Formula & Symmetry & System & Theory & Remark & Work function [eV] & measured \\
\hline
RhNi₂Zn₃ & P4/mmm & (101)-oriented surface, 11.0 Å thick film & AM05 & - & 4.01 & - \\
V₂CrS₆ & C2/m & freestanding sheet, 2 ML & r2SCAN+D3(BJ) & doubtful: the cells may differ in a second way, such as a distortion that only some of them made, so their differences needn't come from the stated change & 5.99 & - \\
9R copper & - & (101̄1)-oriented surface, 10.8 Å thick film & OFR2 & - & 4.70 & Cu (Fm-3m): work function 4.7 eV (photoelectric) \\
In₆GaSn₂ & C2/m & (100)-oriented surface, 18.6 Å thick film & DFT (r2SCAN) & - & 4.09 & - \\